{"formula": "methylated a-SiO₂ representing SiOCH, with surface densities of 2.8 nm⁻² for Si-CH₃ and 1.4 nm⁻² for OH", "case": "reaction EtSH → SEt* + H* (by S-H scission, opening one of the surface's Si-O bonds; EtSH = ethanethiol), 1.45 nm² cell", "xc": "ωB97M-V//r²SCAN+rVV10 with a CCSD(T) cluster correction", "remark": "not checked against measurements; one patch of a glass that a learned potential made; the slab may have a lower form", "ΔE_r for forming the adsorbed products from the non-interacting reactants [eV]": -0.32}
{"formula": "Cp adsorbates on NbSi₂(101̄2) with Si termination", "case": "2.05 nm² cell", "xc": "rev-vdW-DF2", "φ (coverage 0.5 nm⁻²) [eV]": 4.65, "mean Bader charge per adsorbate at 0.5 per nm² [e]": -0.64, "φ (coverage 1.0 nm⁻²) [eV]": 4.37, "mean Bader charge per adsorbate at 1.0 per nm² [e]": -0.65, "φ (coverage 1.5 nm⁻²) [eV]": 4.28, "mean Bader charge per adsorbate at 1.5 per nm² [e]": -0.63}
{"formula": "HfF4(100)", "case": "reaction Hf* + 4 F* + Hhfac(g) → Hf vacancy + HfF3(hfac)(g) + HF(g) at a top Hf atom (originally bonded to 6 F), 1.52 nm² cell", "xc": "r²SCAN+rVV10", "remark": "this method missed its lab check on which materials etch", "overall reaction energy, normalized per atom removed [eV]": 3.51}
{"formula": "the reaction Mo(CH3NCH2)(N(CH3)2)* → Mo(N(CH3)2)* + CH3NCH2* on Mo(111)", "xc": "rev-vdW-DF2", "remark": "this method missed its lab check", "activation barrier relative to the adsorbed reactant [eV]": 0.63}
{"formula": "a-Al₂O₃ with an OH site density of 7.2 sites/nm²", "case": "reaction O-H* + SiH3(nBu) → O-SiH2(nBu)* + H2 (SiH3(nBu) = butylsilane), 1.11 nm² cell", "xc": "rev-vdW-DF2//r²SCAN+rVV10", "remark": "not checked against measurements; one patch of a glass that a learned potential made; the slab has a lower form", "ΔE_r for forming the adsorbed products from the non-interacting reactants [eV]": -1.03, "reaction energy including product desorption, relative to the separated reactants [eV]": -0.92, "by-product desorption energy [eV]": 0.11}
{"formula": "underdense amorphous InGaZnO₄ of density 5.24 g/cm³", "case": "O atom (bonded to 2 Ga and 1 Zn; 2.69 Å from the defect) at interstitial H (charge +1; as a hydroxyl; nearest metals Ga at 2.4 Å, Ga at 2.5 Å, Ga at 2.5 Å, Ga at 2.6 Å and Zn at 2.8 Å)", "xc": "r²SCAN", "remark": "not checked against measurements; a learned potential made the glass; without the cell's charged background, about 0.2 eV higher per unit of positive charge; with the core hole its sign may differ", "initial-state O 1s binding energy relative to the average for oxygen in the defect-free film [eV]": 0.31, "initial-state O 1s core-level binding energy shift relative to the same atom in the defect-free structure [eV]": 0.29}
{"formula": "a free-standing (001) film of 4 cation layers cut from tetragonal (P42/nmc) Hf0.5Zr0.5O2", "case": "indexed on a 3.6 × 3.6 × 5.2 Å cell, Hf and Zr in alternate planes, in-plane lattice relaxed, with areas as cut, bare", "xc": "r²SCAN+rVV10", "remark": "not checked against measurements; the film left that phase as it relaxed, and what it became depends on the search", "average surface M–O_2c bond length [Å]": 1.97, "avg. Bader charge of surface O (CN = 2) [e]": -1.24, "average surface M–O_4c bond length [Å]": 2.21, "avg. Bader charge of surface O (CN = 4) [e]": -1.37}
{"formula": "a-In–Ga–Zn–O with cation ratio In:Ga:Zn = 4:2:3", "case": "O atom (bonded to 2 In and 1 Ga at 1.79 to 2.17 Å), defect-free, quenched sample 5", "xc": "r²SCAN with semicore states", "remark": "such values missed their lab check; a learned potential made the glass", "electric quadrupole coupling constant C_Q of the O-17 nucleus [MHz]": 5.50}
{"formula": "amorphous HfO2 with 6.7 OH per nm²", "case": "reaction [C4H9O3P]H* + Hf(OtBu)4 → [C4H9O3P]Hf(OtBu)3* + tBuOH (Hf(OtBu)4 = tetrakis(tert-butoxo)hafnium) at a full inhibitor layer of butylphosphonic acid (bound by BuPO3H2 + OH* → PC4H10O3* + H2O; 3.3 per nm²), less one molecule per cell,, 1.19 nm² cell, gas at 10 Pa", "xc": "transition-state theory on ωB97M-V//r²SCAN+rVV10", "remark": "not checked against measurements; crowded by its periodic images; one patch of a glass that a learned potential made; with estimated vibrations", "E_a(from adsorbed state, 250 °C) in the Arrhenius rate law [eV]": 0.75, "decadic logarithm of the rate coefficient in s⁻¹ for reaction out of the adsorbed state at 250 °C": 3.5}
{"formula": "the aqueous cleavage of the Si-N bond of Si(NH2)2F-NHSiH3 (a cluster model of silicon nitride) by HF with H3O⁺", "case": "3 further explicit waters, etchant at 1 mol/L, its parts already together, associative path", "xc": "PBE0-D3(BJ)/SMD//B3LYP-D4", "remark": "this method missed its lab check; probably overstates the barrier, as another protonated group would leave first; ωB97M-V's Si-N barriers are far below those from measured etch rates", "ΔG‡(25 °C, largest rise from reactants or any earlier minimum) [kJ mol⁻¹]": 30.0, "log10 of the Eyring rate constant per bond (s⁻¹) at 25 °C and 1 M preassociated etchant": 7.5}
{"formula": "amorphous Hf2Si2O5N2", "case": "reaction Si-O + HF → Si-F + H-O of one molecule with one Si-O bond, at one 1.6 Å bond picked for a low transition state, with the attacked Si bonded to 3 O and 1 N, and the leaving O to 1 Si and 1 Hf at an angle of 137° to the bond, with the molecule beside it, before it reacts", "xc": "r²SCAN+rVV10", "remark": "a learned potential made the glass; other bonds change too", "r(Si_attacked–O_leaving) [Å]": 1.64, "distance between the attacked Si and the F of the molecule [Å]": 2.87, "separation between the incoming molecule's F and the transferred H [Å]": 1.08, "d(O_leaving–H_transferred) [Å]": 1.29}
{"formula": "Cp adsorbates on Mo₅Si₃(110) with Si termination", "case": "1.01 nm² cell", "xc": "r²SCAN+rVV10//rev-vdW-DF2", "remark": "not checked against measurements; at best metastable in rev-vdW-DF2", "average formation energy per adsorbate with respect to CH₄ and H₂ gases, 6.0 adsorbates/nm² [eV]": 6.83}